| Crystal | Symmetry | Functional | V/N [Å³ per atom] |
|---|---|---|---|
| Li2Bi4Te | No. 166 | r2SCAN+D4 | 33.1 |